Within PBEsol, Cs2CuPBr6 (P4/mmm) is found to have a DOS within ~0.2 eV of EF of 0.166 states/eV per atom.
InScO3 (C2/m) (pressure: 10 GPa) was studied in PBEsol, where its computed E_gap equals 3.10 eV.
Ag3VO4 (C2/c) (-2.25% biaxial strain in the (001) plane, other dimensions held) was studied in PET-OMAD-S+D3(BJ) (machine-learned potential), where its E(ε) − E(0) equals 7.545 meV per atom and its average in-plane stress (tensile positive) equals -4.267 GPa.
Within PBE, Ga3O4 (Fd-3m) (using the Co3O4 cell parameters) is found to have an average distance from each atom to its closest neighbor of 1.908 Å and a mean first-shell distance at the Ga site of 1.933 Å.
Within PBEsol, ordered Ta0.25Nb0.75N (R-3m) (pressure: 2.5 GPa) is found to have a DOS within ~0.2 eV of EF of 0.437 states/eV per atom.
NbW2MoS8 (Pmm2) was studied in GFN1-xTB (tight binding), where its volume equals 17.0 Å³ per atom.
Within PBEsol, GaAl2P3 (P3m1) is found to have an incompressibility of 86 GPa.
Within optB88-vdW, InGa3Se2S2 (P3m1) (ε_biax = -2.25% in the (0001) plane, all other strains zero) is found to have an E(ε) − E(0) of 9.117 meV per atom and an average in-plane stress (tensile positive) of -2.680 GPa.
Hf3Nb5C2N6 (Amm2) (-1% biaxial strain in the (001) plane) was studied in LAK, where its DOS within ~0.4 eV of EF equals 0.304 states/eV per atom.
Within GW (G₀W₀@PBE), GaBN2 (P3m1) is found to have a computed E_gap of 4.78 eV.
Within r2SCAN, ε-FeSi (P213) (+1.6% biaxial strain in the (001) plane, other dimensions held) is found to have a lowest zone-centre optic mode frequency (negative when imaginary) of 220.6 cm^-1.
Within LDA, Ni2Ge (P6_3/mmc) (using the Ni2Si cell parameters) is found to have a total magnetic moment per atom of 0.00 Bohr magnetons per atom.